Calculations on Lu₂NiO₄ (space group #69) with HSE06 yield an E_form of -2.75 eV per atom.

Calculations on rutile vanadium dioxide (+3.38% [110]/[001] shear strain) with HSE06 (remark: doubtful: the cells may be in different spin or electronic states, so their differences needn't come from the stated change) yield a calculated electronic band gap of 0.72 eV. In the lab, unstrained VO2 (phase not stated) shows a band gap of 0.6 eV (insulating phase).

With r2SCAN, we obtain for Rh₈Cu (space group #139) an atomic volume of 13.6 Å3/atom.

Calculations on BiNS₂F₆ (space group #65) with revPBE0 yield a calculated smallest direct gap of 3.695 eV.

Calculations on Rh₅Zn₄Al (space group #123) with r2SCAN yield a D_calc of 10.05 g/cm^3, an average nearest-neighbor distance of 2.571 Å, a unit cell dimension a of 2.980 Å, a unit-cell edge length c of 14.93 Å and a mean Rh-site bond distance (CN = 14) of 2.754 Å.

Calculations on In₄NAs₃ (space group #156) (+2% uniaxial deformation along [0001]) with PBEsol yield an atomic volume of 25.0 Å3/atom.

Calculations on Y₄SnGeSe₂ (space group #10) with LDA yield an E_form of -1.42 eV per atom.

With PBEsol, we obtain for Ta₄Ir₅P₅ (space group #82) an atomic volume of 17.6 Å3/atom.